Calculated properties

reaction Ni(CO)4* → Ni(CO)3* + CO* on Ni-terminated δ-Ni2Si(100) (axes b < a < c) precovered with 2.9 N(CH3)2 per nm², surface cell area 1.05 nm² by harmonic transition-state theory on rev-vdW-DF2 (remark: this method missed its lab check on clean surfaces' barriers; the layer rearranges into a higher form than its reference, and a lower one may exist; the saddle is mainly another motion than the bond's breaking; may be too fast, as any rise to the separated fragments isn't counted) -> log10 of the reactive uptake coefficient at 300 °C, excluding site blocking by the layer 0.0
elementary step CH3CH2I* → CH2CH2I* + H* on PF3-covered Ir(111) with 2.9 preadsorbed PF3 per nm², surface cell area 1.03 nm² by harmonic transition-state theory on rev-vdW-DF2 (remark: this method missed its lab check on clean surfaces' barriers; any barrier to entering the layer is left out) -> log10 of the reactive uptake coefficient at 300 °C, excluding site blocking by the layer -2.2
dissociation of adsorbed HCOOH into adsorbed HCOO and H on Cl-precovered Ru(0001) (5.9 Cl atoms per nm²), surface cell area 1.02 nm² by harmonic transition-state theory on RPBE//rev-vdW-DF2 (remark: any barrier to entering the layer is left out) -> log10 of the reactive uptake coefficient at 300 °C, excluding site blocking by the layer -7.0
dissociation of adsorbed CH3OH into adsorbed CH2OH and H on O-precovered Mo(110) (10.7 O atoms per nm²), surface cell area 1.12 nm² by harmonic transition-state theory on optB88-vdW//rev-vdW-DF2 (remark: the same calculation in rev-vdW-DF2 missed its lab check on clean surfaces' barriers; the layer has a lower arrangement that the search missed; any barrier to entering the layer is left out) -> log10 of the reactive uptake coefficient at 300 °C, excluding site blocking by the layer -5.3
reaction Rh(cod)(Cp)* → Rh(cod)* + (Cp)* on Rh(211) precovered with 7.3 CO per nm², 1.78 nm² cell, cod: 1,5-cyclooctadiene by harmonic transition-state theory on rev-vdW-DF2 (remark: this method missed its lab check on clean surfaces' barriers; may be too fast, as any rise to the separated fragments isn't counted) -> log10 of the reactive uptake coefficient at 300 °C, excluding site blocking by the layer 0.0
the reaction SiH3Cl* → SiH2Cl* + H* on Si-terminated C54-TiSi2(111) precovered with 10.3 CH3 per nm², 1.36 nm² cell by harmonic transition-state theory on rev-vdW-DF2 (remark: this method missed its lab check on clean surfaces' barriers; the layer has a lower arrangement that the search missed; the surface itself rearranges; counts from the reactant's rearranged layer; the top may be too high, as its layer is in a higher form than the reactant's; may include a further rebuilding of the surface; the barrier may be too low, as DFT didn't follow the whole path) -> log10 of the reactive uptake coefficient at 300 °C, excluding site blocking by the layer -18.6
the reaction Ni(dmap)2* → Ni(CH3N(CH3)CHCH(CH3)O)(dmap)* + H* on Ni/Si-terminated NiSi(111) precovered with 2.6 N(CH3)2 per nm², 1.54 nm² cell, dmap: 1-dimethylamino-2-propoxide by harmonic transition-state theory on r²SCAN+rVV10//rev-vdW-DF2 (remark: the same calculation in rev-vdW-DF2 missed its lab check on clean surfaces' barriers; the layer rearranges into a higher form than its reference, and a lower one may exist; any barrier to entering the layer is left out; may be too fast, as any rise to the separated fragments isn't counted) -> log10 of the reactive uptake coefficient at 300 °C, excluding site blocking by the layer 0.0
the reaction NbCl5* → NbCl4* + Cl* on Si-terminated NbSi2(10-12) precovered with 5.2 I per nm², 1.53 nm² cell by harmonic transition-state theory on RPBE//rev-vdW-DF2 (remark: any barrier to entering the layer is left out; only an estimate, as no saddle converged; may be too fast, as any rise to the separated fragments isn't counted) -> log10 of the reactive uptake coefficient at 300 °C, excluding site blocking by the layer -10.6
the reaction Si3H8* → SiH3SiHSiH3* + H* on Si-terminated Mo3Si(110) precovered with 3.0 CO per nm², 1.35 nm² cell by harmonic transition-state theory on optB88-vdW//rev-vdW-DF2 (remark: the same calculation in rev-vdW-DF2 missed its lab check on clean surfaces' barriers) -> log10 of the reactive uptake coefficient at 300 °C, excluding site blocking by the layer 0.0